First-principles data

At the PBE level, BaCd$_{3}$Se$_{4}$ [Pm-3m] shows a density of 5.867 g/cm³, a mean distance to the nearest neighbour of 3.035 Å, a lattice constant a of 6.071 Å and a mean distance from the Se site to its 6 nearest neighbours of 3.035 Å.
At the r2SCAN level, SrHfSi3O9 [P-6c2] shows a density of 4.316 g/cm³, a mean distance to the nearest neighbour of 1.724 Å, a lattice constant a of 6.617 Å, a lattice constant c of 10.03 Å and a mean distance from the Sr site to its 6 nearest neighbours of 2.646 Å.
At the PBE+D3(BJ) level, SnSSe [R3m] shows a density of 5.561 g/cm³, a mean distance to the nearest neighbour of 2.699 Å, a lattice constant a of 3.701 Å, a lattice constant c of 17.35 Å and a mean distance from the Sn site to its 6 nearest neighbours of 2.711 Å.
According to PBE, Fe$_{3}$AlO$_{6}$ [R3] has a density of 4.924 g/cm³, a mean distance to the nearest neighbour of 1.913 Å, a lattice constant a of 4.975 Å, a lattice constant c of 13.71 Å and a mean distance from the Al site to its 6 nearest neighbours of 1.934 Å.